crystal	case	method	remark	result
bare RuAl(110)	surface Ru atom (bonded to 6 Al and 4 Ru, and to 2 Cl of the adsorbate; 0.2 Å above the adsorbate-free surface's top heavy atom) beside reacted MoCl5 (split into Cl4Mo (on Al and Ru) and Cl (on Al and Ru)), coverage 1.00 per nm²	r²SCAN ΔSCF on r²SCAN+rVV10 geometries	its lab check passed, but had no case like this; its calibration, in a metal, may not carry over; other products may be lower	core-level Ru 3d5/2 binding energy (from the Fermi level, calibrated to one measured line) 278.79 eV
clean Ru(0001)	surface Ru atom (bonded to 9 Ru, and to N of the adsorbate; level with the adsorbate-free surface's top heavy atom; one of 3 alike) beside the adsorbed product of the step N2H4 → NHNH2* + H* (N2H4 dissociates at a bond to H), 0.99 nm⁻² coverage	r²SCAN ΔSCF on r²SCAN+rVV10 geometries	the product may have lower forms	core-level Ru 3d5/2 binding energy (from the Fermi level, calibrated to one measured line) 279.82 eV; core-level Ru 3d5/2 binding-energy shift (relative to the substrate's own line) -0.18 eV; initial-state part of the Ru 3d5/2 shift (relative to the substrate's own line) -0.12 eV; final-state (screening) part of the Ru 3d5/2 shift (relative to the substrate's own line) -0.06 eV
α-cristobalite SiO2(101) with 4.9 Q³ silanols/nm²	Ru atom (in a molecule with no bond to the surface; bonded to 10 C) of intact adsorbed (2,4-dimethylpentadienyl)(ethylcyclopentadienyl)ruthenium, 0.61 nm⁻² coverage	PBEsol ΔSCF on r²SCAN+rVV10 geometries	its lab check passed, but had no case like this; its calibration, in a metal, may not carry over; less sure for a transition metal in a compound	core-level Ru 3d5/2 binding energy (from the vacuum level of the adsorbate-free surface, calibrated to one measured line) 285.87 eV
clean (100)-oriented TiN surface	Ru atom (bonded to 7 C) of intact adsorbed tricarbonyl(1,3-cyclohexadiene)ruthenium, 0.86 nm⁻² coverage	PBEsol ΔSCF on r²SCAN+rVV10 geometries	its lab check passed, but had no case like this; its calibration, in a metal, may not carry over; less sure for a transition metal in a compound	core-level Ru 3d5/2 binding energy (from the Fermi level, calibrated to one measured line) 281.59 eV